formula, symmetry, functional, remark, E_f [eV per atom]
Nb2Ge3, C2/m, DFT (PBEsol), -, -0.33
Co4NiCu, P-6, HSE06 hybrid DFT, doubtful: it includes the strain energy of another functional's geometry, 0.07
Sr2NiO2ClI, I4mm, DFT (PBEsol), -, -2.01
V4CrRu, P4/mmm, RPA@r2SCAN, -, -0.23